DFT results

Si(100)(2×1)-Cl, one Cl atop each dimer atom, etch step (*Ge)SiCl3 + Cl(g) → *Ge• + SiCl4(g) (Cl• breaking the last Si-Ge back bond, from the Si side; once the site has reacted with 2 Cl2; Ge in place of three of the site's Si neighbours), 1.18 nm^2 surface supercell | HSE06-D3(BJ)//r2SCAN+rVV10 with a ωB97M-V cluster correction (remark: not checked against measurements; includes the strain of a crowded layer; without the halogen atom's spin-orbit coupling) | adsorption energy before reaction (negative if bound) -0.18 eV
surface-fluorinated β-Ga2O3(010), 11.6 F nm⁻², ligand transfer F* + NbCl5 → Cl* + NbFCl4, which hands Cl to a top Ga atom (originally bonded to 3 F and 2 O), 1.37 nm^2 surface supercell | ωB97M-V//r2SCAN+rVV10 (remark: not checked against measurements; the surface is metastable, as it has a lower form) | adsorption energy before reaction (negative if bound) -2.01 eV | reaction energy (from the separated reactants to the adsorbed products, before desorption) -1.65 eV
α-quartz SiO2(0001) with 9.7 geminal silanols per nm², etch step (*O)2SiF2 + NH3(g) → (*O)SiF2(NH2) + *OH (NH3 breaking the Si-O back bond), 1.44 nm² cell | RPBE//r2SCAN+rVV10 (remark: not checked against measurements) | adsorption energy before reaction (negative if bound) -0.48 eV | reaction energy (from the separated reactants to the product) 1.14 eV | reaction energy (from the separated reactants to the product, at the best site found) 0.65 eV
(100)-(2×1) Si0.5Ge0.5 with one H on each dimer atom, etch step (*Si)2(*SiH)GeH + HCl(g) → (*Si)2GeHCl + *SiH2 (HCl breaking the Ge-Si dimer bond), Ge site, starting bonds (Å): H 1.54, Si 2.40, Si 2.41, Si 2.44, cell 1.22 nm² | rev-vdW-DF2//r2SCAN+rVV10 (remark: not checked against measurements; one random arrangement of the alloy) | adsorption energy before reaction (negative if bound) -0.15 eV | reaction energy (from the separated reactants to the product) -0.59 eV
fluorinated α-Al2O3(0001), with 15.3 F per nm², ligand transfer F* + SiCl4 → Cl* + SiFCl3, which hands Cl to a top Al atom (originally bonded to 3 O and 3 F), 1.37 nm² cell | rev-vdW-DF2//r2SCAN+rVV10 (remark: not checked against measurements) | adsorption energy before reaction (negative if bound) -0.27 eV | reaction energy (from the separated reactants to the separated products, in the surface's lowest form found) 0.62 eV
β-ZrF4 (100) surface, ligand transfer F* + HI → I* + HF, which hands I to a top Zr atom (originally bonded to 6 F), 1.54 nm^2 surface supercell | ωB97M-V//r2SCAN+rVV10 (remark: not checked against measurements) | adsorption energy before reaction (negative if bound) -0.60 eV | reaction energy (from the separated reactants to the separated products) 0.42 eV | reaction energy (from the separated reactants to the adsorbed products, before desorption) -0.06 eV | desorption energy of the gaseous product 0.48 eV
monoclinic HfO2(-111) with hydroxyl coverages of 2.3 OH/nm² (terminal) and 2.3 OH/nm² (bridging), reaction O-H* + WF6 → O-WF5* + HF (first ligand exchange), periodic surface cell, 1.31 nm² | rev-vdW-DF2//r2SCAN+rVV10 (remark: not checked against measurements; other bonds change too) | adsorption energy before reaction (negative if bound) -2.05 eV | reaction energy (from the separated reactants to the separated products) -1.65 eV | reaction energy (from the separated reactants to the adsorbed products, before desorption) -1.58 eV
m-ZrO2(-111) (clean), reaction Hf(NMe2)4 → Hf(NMe2)3* + NMe2* (dissociative adsorption), periodic surface cell, 1.33 nm² | rev-vdW-DF2//r2SCAN+rVV10 (remark: not checked against measurements) | adsorption energy before reaction (negative if bound) -3.08 eV | reaction energy (from the separated reactants to the product) -2.65 eV | reaction energy (from the separated reactants to the product, at the best site found) -3.37 eV
Ge(100)(2×1)-Cl, one Cl atop each dimer atom, etch step (*Ge)2GeCl2 + HCl(g) → (*Ge)GeCl3 + *GeH (HCl breaking the Ge-Ge back bond; once the site has reacted with 1 HCl), 1.28 nm^2 surface supercell | HSE06-D3(BJ)//r2SCAN+rVV10 (remark: not checked against measurements; includes the strain of a crowded layer) | adsorption energy before reaction (negative if bound) -0.20 eV | reaction energy (from the separated reactants to the product) -0.07 eV
otherwise hydrogen-terminated 4H-SiC(000-1) surface with steps one bilayer high, reaction SiCl4(g) → SiCl3* + Cl* (dissociative adsorption; SiCl3 goes to the C atom and Cl to the Si atom) at an atom of a step's edge and the lower terrace's nearest (bare Si and bare C), periodic surface cell, 2.62 nm² | r2SCAN+rVV10 (remark: not checked against measurements) | adsorption energy before reaction (negative if bound) -0.40 eV | reaction energy (from the separated reactants to the product) -1.14 eV
adsorbate-free β-Si3N4(0001), reaction SiMe3(NMe2) → SiMe3* + NMe2* (dissociative adsorption), periodic surface cell, 1.50 nm² | rev-vdW-DF2//r2SCAN+rVV10 (remark: not checked against measurements) | adsorption energy before reaction (negative if bound) -2.22 eV | reaction energy (from the separated reactants to the product) -3.01 eV
LaF3 (0001), ligand transfer F* + Si(CH3)4 → CH3* + SiF(CH3)3, which hands CH3 to a top La atom (originally bonded to 9 F), 1.33 nm^2 surface supercell | rev-vdW-DF2//r2SCAN+rVV10 (remark: not checked against measurements) | adsorption energy before reaction (negative if bound) -0.37 eV
clean (10-10) surface of GaN, reaction NH3(g) → NH2* + H* (dissociative adsorption; NH2 goes to the Al atom and H to the N atom) at two bonded surface atoms (bare Al and bare N), periodic surface cell, 1.32 nm² | r2SCAN+rVV10 (remark: not checked against measurements) | adsorption energy before reaction (negative if bound) -2.02 eV